First-principles data

| Compound | System | Theory | Remark | Result |
|---|---|---|---|---|
| aqueous conversion of [Hf(C3H6NO3)(OH)3(H2O)] (distorted octahedral, singlet, ligand bound by 1 alcohol O and 1 carboxyl O, protonated at amine N) to [Hf(C3H5NO3)(OH)2(H2O)2] (capped octahedral, singlet, ligand bound by 1 alcohol O, 1 amine N and 1 carboxyl O) | balanced by liquid water; ligand, in any protonation state: L-serinate | r2SCAN-D4/SMD//B3LYP-D4 with no outer waters | not checked against measurements | standard Gibbs energy change at 25 °C -3.6 kJ/mol |
| isolated H atom on unsupported monolayer MoS2 (1H phase) with one upper-surface S vacancy | at the maximum of the minimum-energy path through the sheet | HSE06-D3(BJ) on r2SCAN+rVV10 geometries | - | net spin moment 1 μB; size of the largest atomic moment that opposes the main one (in its PAW sphere) 0.28 μB; size of the largest atomic moment (in its PAW sphere) 0.66 μB; calculated gap between the filled and empty levels at Γ (in a periodic sheet of 80 atoms) 1.41 eV |